| formula | system | functional | remark | mean reaction energy per molecule [eV] | reaction energy of putting back the most weakly held molecule [eV] |
|---|---|---|---|---|---|
| amorphous SiO2 with 4.1×10¹⁴ OH/cm² | full inhibitor layer of bis(dimethylamino)dimethylsilane (bound by SiMe2(NMe2)2 + H* → SiC4H12N* + C2H7N), grafting density 2.1 molecules/nm², 1.45 nm² simulation cell | rev-vdW-DF2//r2SCAN+rVV10 | r2SCAN+rVV10 missed its lab check on layers' densities and losses; one patch of a glass that a learned potential made; the slab has a lower form | -1.01 | -1.10 |